According to r2SCAN, an O atom (neighbours Ga at 1.85 Å (which has 4 O), Zn at 2.01 Å (4 O), Ga at 2.09 Å (5 O), Zn at 2.21 Å (5 O); 3.75 Å from the defect) at an O vacancy (charge 0; the missing O was bonded to 2 In and 1 Zn; nearest metals In at 1.8 Å, In at 1.8 Å, Zn at 2.9 Å, Zn at 3.4 Å and Ga at 3.6 Å) in amorphous InGaZnO4 (remark: not checked against measurements; a learned potential made the glass; with the core hole its sign may differ) has an O 1s binding energy shift in the initial-state approximation, relative to the O mean in the pristine film of 0.07 eV and an O 1s BE shift (initial state only, same atom, defective minus pristine) of 0.62 eV.